Crystal; System; Functional; Remark; Result
NH2/NH-terminated β-Si3N4(10-10) (4.5/4.5 per nm²) after swapping 4.5 NH2 per nm² for Cl; cell area 1.32 nm²; r²SCAN+rVV10; from a provisional projection; "mean ICOHP of the intact back bonds to N before the modification (surface Si bonded to 1 Cl of the added atoms) -8.15 eV; mean ICOHP of the intact back bonds to N after the modification (surface Si bonded to 1 Cl of the added atoms) -8.11 eV"
initially bare GaN(10-10), after replacing 2.0 N per nm² by 3 F each; cell area 0.99 nm²; r²SCAN+rVV10; from a provisional projection; "mean ICOHP of the intact back bonds to N before the modification (surface Ga bonded to 1 F of the added atoms) -5.96 eV; mean ICOHP of the intact back bonds to N after the modification (surface Ga bonded to 1 F of the added atoms) -5.74 eV"